DFT results

trigonal Pb₂Hg₂STe₃ (P3m1) by TPSSh (remark: doubtful) -> computed band gap 0.36 eV
monoclinic C₂N₄O₄S₃ (C2/c), -3% equibiaxial strain in (001) by r2SCAN+rVV10 -> orientationally averaged effective hole mass (harmonic average) 2.992 m0, strain energy per atom 2.809 meV/atom, ⟨σ_∥⟩ (tension positive) -1.146 GPa
hexagonal ZnTe (P6₄22) by r²SCAN -> G_H 30.84 GPa, Young's modulus (Voigt–Reuss–Hill average) 77.79 GPa, elastic stiffness c11 91.87 GPa, elastic stiffness c12 29.88 GPa, elastic stiffness c13 37.12 GPa [experimental value: ZnTe (F-43m): shear modulus = 23.5 GPa, Young's modulus = 61 GPa (literature aggregate value)]
orthorhombic SrMg₂Cd₆ (Immm) by GGA-PBEsol -> cell volume per atom 23.3 Å³ per atom
tetragonal Rb₄HfS₄ (I4̄2m) by MS-PBEl -> computed band gap 3.05 eV
RbLi2BrCl2 (Immm), -0.8% uniaxial strain along [010] by LDA -> electron effective mass m* 0.39 m0
orthorhombic TlPbI₂Br (Pmmm), under 1.5 GPa by GGA-PBEsol -> computed band gap 0.31 eV
tetragonal HoSe (I4/mmm) by LDA -> average DOS within approximately ±0.4 eV of the Fermi level 4.817 states/eV per atom, maximum atom-resolved spin moment 3.403 μB
rhombohedral Nb₄Mo₂Co₇ (R3m) by r²SCAN (remark: doubtful: it includes the strain energy of another functional's geometry) -> formation energy from the elements -0.02 eV atom⁻¹
tetragonal MgMnSn (P4/nmm), ferromagnetic by r²SCAN -> average DOS within approximately ±0.4 eV of the Fermi level 0.473 states/eV per atom, electron spin polarization in an energy window around E_F -20.53 %, maximum atom-resolved spin moment 3.499 μB
orthorhombic VNiSi₃ (Cmmm) by PBEsol+SOC -> computed band gap 0.00 eV
Zr3CP (Cmcm) by PET-OMAD-S (machine-learned potential) -> lowest optical-branch frequency at the BZ center (negative for an imaginary mode) 127.2 cm⁻¹
Ca3Mg6Sb2NAs3 (P31m) by BEEF-vdW -> electron effective mass m* 0.17 m0
monoclinic ordered GeSe₀.₂₅Te₀.₇₅ (Pm), uniaxially strained by -1.6% along [100] by r²SCAN -> orientationally averaged effective hole mass (harmonic average) 0.117 m0
C4H6Cl10Si4 (P-1) by rVV10 (remark: without LO-TO splitting) -> highest-frequency Γ mode without LO–TO splitting 2987 cm⁻¹
cubic LiNbIrGa (F4̄3m) by LDA (VWN) -> computed band gap 0.32 eV
cubic Mn₈C (Fm3̄m) by MACE-MPA-0 (machine-learned potential) -> G_H 72.06 GPa, Young's modulus (Voigt–Reuss–Hill average) 190.7 GPa, elastic stiffness c11 246.8 GPa, elastic stiffness c12 146.7 GPa, elastic stiffness c44 91.99 GPa, ν (Hill average) 0.324
BSe (R-3m), at 3 GPa by r2SCAN+D3(BJ) -> cell volume per atom 15.2 Å³ per atom
MgZn2Te3 (Cc) by HSE -> computed band gap 2.48 eV
SrPbGe2O6 (Fm-3m), +1.5% uniaxial strain along [111], other dimensions held by HSE -> average distance from each atom to its closest neighbor 2.075 Å, smallest first-neighbour distance of oxygen 1.918 Å, d_max from O to its first coordination shell 1.919 Å
monoclinic PbTiGeO₅ (C2/c), cell parameters taken from CaTiGeO₅ by r²SCAN -> computed band gap 2.03 eV
tetragonal CsKTl₂Se₄ (I422), ordered, space group I422, 33% unlike pairs by HSE -> computed band gap 2.01 eV
monoclinic Ag₃ZrSe₄ (Pc) by PET-OMat-S (machine-learned potential) -> v_t (polycrystal) 0.887 km/s, elastic-constant Debye temperature T_D 98.37 K
orthorhombic Zn₈SSe₂Te₅ (Pmm2) by AM05 (remark: doubtful: it includes the strain energy of another functional's geometry) -> formation energy from the elements -0.38 eV atom⁻¹
trigonal MgCd₅S₅Se (P3m1) by GGA-PBEsol -> cell volume per atom 25.0 Å³ per atom
rhombohedral BaLa₂Ir (R3̄m) by r²SCAN -> cell volume per atom 41.4 Å³ per atom
trigonal La₃In₂Ga (P3̄m1), +1.6% equibiaxial strain in (112̄0) by mBEEF -> average DOS within approximately ±0.2 eV of the Fermi level 0.563 states/eV per atom
monoclinic Ge₂BiSe₃ (C2/m) by HSE -> computed band gap 0.65 eV
Ag7Mg (Fmmm) by rMS-RPBEl -> average DOS within approximately ±0.2 eV of the Fermi level 0.275 states/eV per atom
monoclinic Sr₂CoIn₂O₆ (C2/m) by PET-OMat-S (machine-learned potential) -> lowest optical-branch frequency at the BZ center (negative for an imaginary mode) -85.28 cm⁻¹
orthorhombic BaCoO₂ (Cmme) by AM05 -> average DOS within approximately ±0.4 eV of the Fermi level 0.892 states/eV per atom, maximum atom-resolved spin moment 2.037 μB
rhombohedral Ru₂Al₂Co (R3m) by BEEF-vdW -> average DOS within approximately ±0.2 eV of the Fermi level 0.922 states/eV per atom, electron spin polarization in an energy window around E_F -7.52 %, maximum atom-resolved spin moment 0.934 μB